Computed values

| Compound | Space group | System | Theory | Result |
|---|---|---|---|---|
| CuZn2GaS4 | I-42m | (102) surface | r2SCAN | surface energy per unit area 0.59 J m⁻² |
| pyrite-type rhodium ditelluride(201) surface | - | - | r2SCAN+rVV10 | surface energy per unit area 0.79 J m⁻² |
| LiLa2Mg16 | R3m | (01-11) surface | r2SCAN | surface energy per unit area 0.85 J m⁻² |
| AlMoO3 | P6_3/mmc, hexagonal | temperature: 300 | Boltzmann equation in PET-OMat, on a structure that the potential relaxed and DFT didn't | MLIP-BTE ⟨κ_lat⟩ at 300 K 53.59 W m-1 K-1; lattice contribution to the thermal conductivity at 300 K, maximum over all directions (Boltzmann transport, machine-learnt potential) 66.44 W m-1 K-1; smallest principal value of the MLIP-based BTE lattice thermal conductivity tensor at 300 K 27.88 W m-1 K-1; lattice thermal conductivity anisotropy ratio κ_max/κ_min at 300 K (BTE, machine-learned potential) 2.38; mean phonon thermal conductivity κ_ph at 300 K for isotopically pure material (Boltzmann transport, machine-learned force field) 58.01 W m-1 K-1; mean ratio of phonon linewidth to phonon frequency at 300 K from the Boltzmann equation with MLIP force constants 0.46 % |
| Ba4TiTa3O12 | P4/mmm | (001) surface | r2SCAN | surface energy per unit area 1.21 J m⁻² |
| Ni6Fe3S8 | R3m, rhombohedral | gap: HSE06, wavelength: 193, period: 100, width: 30, height: 150 | r2SCAN, with independent particles | film refractive index at 193 nm 1.99; film extinction coefficient at 193 nm 1.42 |
| cubic trizinc dinitride | - | - | r2SCAN | mean atomic volume 11.5 Å³/atom |
| Cs2Au5In8 | P3m1, trigonal | - | phonons alone in PBEsol, at 300 K, with spin-orbit coupling | phonon-limited electrical resistivity at 300 K including spin-orbit coupling 34.33 uOhm cm; electron mean free path λ at 300 K (with SOC) 9.1 nm |